Simulation summary

With LDA (VWN), we obtain for orthorhombic nickel monosilicide (NiSi) [Pmmn, #59] a density of electronic states g(E) within roughly 0.2 eV on either side of the Fermi level of 0.275 states/eV per atom and a Fermi-surface average of vF of 5.900 10⁵ m/s.
With LDA, we obtain for rhombohedral PbSi4C3Ge2 [R3m, #160] (at 2 GPa) a density of electronic states g(E) within roughly 0.2 eV on either side of the Fermi level of 0.161 states/eV per atom.
Calculations on trigonal copper(I) gallium oxide (CuGaO2) [P3m1, #156] with WC yield a density of electronic states g(E) within roughly 0.2 eV on either side of the Fermi level of 0.410 states/eV per atom, a Fermi-surface average of vF of 1.238 10⁵ m/s and a maximum spin magnetic moment on a single atom of 0.000 Bohr magnetons.
Calculations on B2 NbRu [Pm-3m] with rev-vdW-DF2 yield a density of electronic states g(E) within roughly 0.2 eV on either side of the Fermi level of 1.590 states/eV per atom and a Fermi-surface average of vF of 3.341 10⁵ m/s.
Calculations on tetragonal VFe2Co [P4/mmm, #123] (+1.5% uniaxial strain along [100]) with PBE (remark: doubtful) yield a density of electronic states g(E) within roughly 0.2 eV on either side of the Fermi level of 0.995 states/eV per atom, a Fermi-surface average of vF of 2.245 10⁵ m/s, a spin polarisation near the Fermi level of -62.32 % and a maximum spin magnetic moment on a single atom of 1.873 Bohr magnetons.
Calculations on tetragonal FeCu3 [P4/mmm, #123] with PBE yield a density of electronic states g(E) within roughly 0.2 eV on either side of the Fermi level of 0.611 states/eV per atom, a Fermi-surface average of vF of 4.440 10⁵ m/s, a spin polarisation near the Fermi level of -50.79 % and a maximum spin magnetic moment on a single atom of 2.659 Bohr magnetons.
Calculations on trigonal TiVS4 [P-3m1, #164] (-2.4% biaxial strain in the (0001) plane, other dimensions held) with PBE+D3(BJ) yield a density of electronic states g(E) within roughly 0.2 eV on either side of the Fermi level of 0.480 states/eV per atom, a spin polarisation near the Fermi level of 5.74 %, a maximum spin magnetic moment on a single atom of 0.405 Bohr magnetons and a mean in-plane stress σ∥ (positive = tensile) of -4.435 GPa.
With revPBE, we obtain for GaAlNAs [P3m1] (+4.5% shear strain between [0001] and [1-100]) a density of electronic states g(E) within roughly 0.2 eV on either side of the Fermi level of 0.139 states/eV per atom.
With GFN1-xTB (tight binding), we obtain for rhombohedral Si2CGe [R3m, #160] a density of electronic states g(E) within roughly 0.2 eV on either side of the Fermi level of 0.113 states/eV per atom.
With PBE, we obtain for trigonal TiNi3Al2 [P-3m1, #164] a density of electronic states g(E) within roughly 0.2 eV on either side of the Fermi level of 0.387 states/eV per atom.
Calculations on tetragonal LiAuPbN2 [P-4m2, #115] (on the lattice of LiAgPbN2) with PBE yield a density of electronic states g(E) within roughly 0.2 eV on either side of the Fermi level of 0.280 states/eV per atom.
With PBE, we obtain for cubic Ni3HgC [Pm-3m, #221] a density of electronic states g(E) within roughly 0.2 eV on either side of the Fermi level of 0.813 states/eV per atom, a modulus of rigidity (Hill average) of 58.14 GPa, a Young's modulus (Voigt–Reuss–Hill average) of 158.3 GPa, an elastic constant C11 of 299.9 GPa, an elastic constant C12 of 135.2 GPa and an elastic constant C44 of 45.92 GPa.
Calculations on Pd2SiGe [P21] with vdW-DF-cx yield a density of electronic states g(E) within roughly 0.2 eV on either side of the Fermi level of 0.307 states/eV per atom.
With PBEsol, we obtain for LuWAs3 [R-3c] (at 8 GPa) a density of electronic states g(E) within roughly 0.2 eV on either side of the Fermi level of 0.657 states/eV per atom.
With rSCAN, we obtain for NbAg [Pm-3m] a density of electronic states g(E) within roughly 0.2 eV on either side of the Fermi level of 0.736 states/eV per atom and a Fermi-surface average of vF of 3.541 10⁵ m/s.
With PBEsol, we obtain for monoclinic CaAgZn [C2/m, #12] (+1.5% biaxial strain in the (001) plane) a density of electronic states g(E) within roughly 0.2 eV on either side of the Fermi level of 0.557 states/eV per atom, an energy relative to the unstrained structure of 2.261 meV atom⁻¹ and a mean in-plane stress σ∥ (positive = tensile) of 1.360 GPa.
With PBEsol, we obtain for orthorhombic RuNbO4 [Cmmm, #65] (+1.2% uniaxial strain along [010]) a density of electronic states g(E) within roughly 0.2 eV on either side of the Fermi level of 0.721 states/eV per atom, an energy relative to the unstrained structure of 1.863 meV atom⁻¹ and an applied uniaxial stress (σ > 0 for tension) of 4.486 GPa.
With SCAN, we obtain for orthorhombic WNbO4 [Cmmm, #65] a density of electronic states g(E) within roughly 0.2 eV on either side of the Fermi level of 0.462 states/eV per atom.
With PW91, we obtain for tetragonal MnFeGe4 [I422, #97] (-2% biaxial strain in the (100) plane) a density of electronic states g(E) within roughly 0.2 eV on either side of the Fermi level of 0.507 states/eV per atom.
Calculations on monoclinic GeSi3C3Sn [Cm, #8] with PBEsol yield a density of electronic states g(E) within roughly 0.2 eV on either side of the Fermi level of 0.072 states/eV per atom.
Calculations on SrZrNi4Si4 [P4mm] with PBE yield a density of electronic states g(E) within roughly 0.2 eV on either side of the Fermi level of 0.600 states/eV per atom.
With LDA, we obtain for Cs2AuTlI6 [P4/mmm] (at 8 GPa) (remark: doubtful) a density of electronic states g(E) within roughly 0.2 eV on either side of the Fermi level of 0.170 states/eV per atom.
Calculations on orthorhombic Si4C3Ge [Pmm2, #25] (at 8 GPa) with LDA yield a density of electronic states g(E) within roughly 0.2 eV on either side of the Fermi level of 0.148 states/eV per atom.
With r2SCAN, we obtain for monoclinic ZrTi3Si4 [Pm, #6] (at 4 GPa) a density of electronic states g(E) within roughly 0.2 eV on either side of the Fermi level of 0.270 states/eV per atom.
Calculations on monoclinic Hf3NbAlSi3 [Pm, #6] with SCAN yield a density of electronic states g(E) within roughly 0.2 eV on either side of the Fermi level of 0.230 states/eV per atom.
Calculations on trigonal LiSbCl2I2 [P3m1, #156] (at 3 GPa) with PBE+D3(BJ) yield a density of electronic states g(E) within roughly 0.2 eV on either side of the Fermi level of 0.583 states/eV per atom.
Calculations on rhombohedral TaNbC2 [R-3m, #166] (-1% biaxial strain in the (0001) plane) with MS2 yield a density of electronic states g(E) within roughly 0.2 eV on either side of the Fermi level of 0.315 states/eV per atom and a Fermi-surface average of vF of 7.954 10⁵ m/s.
Calculations on corundum divanadium trioxide [R-3c, #167] with LDA (remark: doubtful) yield a density of electronic states g(E) within roughly 0.2 eV on either side of the Fermi level of 0.441 states/eV per atom and a spin polarisation near the Fermi level of 1.56 %.
Calculations on Mn2PI [R-3m] with r2SCAN (remark: not the ground state) yield a density of electronic states g(E) within roughly 0.2 eV on either side of the Fermi level of 0.521 states/eV per atom, a Fermi-surface average of vF of 3.332 10⁵ m/s, a spin polarisation near the Fermi level of 31.95 % and a maximum spin magnetic moment on a single atom of 3.139 Bohr magnetons.
Calculations on face-centered cubic molybdenum with rev-vdW-DF2 yield a density of electronic states g(E) within roughly 0.2 eV on either side of the Fermi level of 1.285 states/eV per atom and a Fermi-surface average of vF of 5.411 10⁵ m/s.
Calculations on GeSiCSn [Pmn21] (+3% uniaxial strain along [100], other dimensions held) with LDA yield a density of electronic states g(E) within roughly 0.2 eV on either side of the Fermi level of 0.282 states/eV per atom.
Calculations on Nb4WCN4 [R3m] with PBEsol yield a density of electronic states g(E) within roughly 0.2 eV on either side of the Fermi level of 0.426 states/eV per atom.